DFT results

We ran r2SCAN on Ca4C3S [P-1] and found that its C–C nearest-neighbor distance is 1.34 angstrom, its Ca–C nearest-neighbor distance is 2.49 angstrom and its Ca–S nearest-neighbor distance is 2.72 angstrom.
We ran r2SCAN on Ca3Ni6Si2 [Im-3m, No. 229] and found that its Ni–Si nearest-neighbor distance is 2.37 angstrom and its Ca–Ni nearest-neighbor distance is 2.84 angstrom.
When Sr6PdP2N [P21/c, No. 14] is calculated with r2SCAN+rVV10, the Sr–N nearest-neighbor distance is 2.58 angstrom, the Sr–Pd nearest-neighbor distance is 2.97 angstrom and the Sr–P nearest-neighbor distance is 3.04 angstrom.
We ran r2SCAN+U on Ca3CoFeO6 [R-3c, No. 167] and found that its Co–O nearest-neighbor distance is 1.92 angstrom, its Fe–O nearest-neighbor distance is 2.06 angstrom and its Ca–O nearest-neighbor distance is 2.34 angstrom.
We ran r2SCAN+rVV10 on Ba4AgI5 [Immm, No. 71] and found that its Ag–Ba nearest-neighbor distance is 3.31 angstrom and its Ba–I nearest-neighbor distance is 3.45 angstrom.
We ran r2SCAN on NaTeF6 [P312, No. 149] and found that its Te–F nearest-neighbor distance is 1.96 angstrom and its Na–F nearest-neighbor distance is 2.30 angstrom.
When Ni3Mn2V(PO4)6 [P1, No. 1] is calculated with r2SCAN+U, the P–O nearest-neighbor distance is 1.48 angstrom, the V–O nearest-neighbor distance is 1.76 angstrom, the Ni–O nearest-neighbor distance is 1.89 angstrom and the Mn–O nearest-neighbor distance is 1.97 angstrom.
When Li3Co2Fe2O8 [P-1, No. 2] is calculated with r2SCAN+U, the Co–O nearest-neighbor distance is 1.87 angstrom, the Fe–O nearest-neighbor distance is 2.00 angstrom and the Li–O nearest-neighbor distance is 2.07 angstrom.
When Ca2InN2 [C2/m, No. 12] is calculated with r2SCAN, the In–N nearest-neighbor distance is 2.14 angstrom and the Ca–N nearest-neighbor distance is 2.36 angstrom.
We ran r2SCAN+rVV10 on Y6OsCl10 [P-1, No. 2] and found that its Y–Os nearest-neighbor distance is 2.61 angstrom and its Y–Cl nearest-neighbor distance is 2.66 angstrom.
When C30H15IN9 [P1, No. 1] is calculated with r2SCAN+rVV10, the C–H nearest-neighbor distance is 1.08 angstrom, the C–N nearest-neighbor distance is 1.16 angstrom, the C–C nearest-neighbor distance is 1.36 angstrom and the C–I nearest-neighbor distance is 2.08 angstrom.
We ran r2SCAN+rVV10 on Ba5P3 [P63/mcm] and found that its Ba–P nearest-neighbor distance is 3.20 angstrom.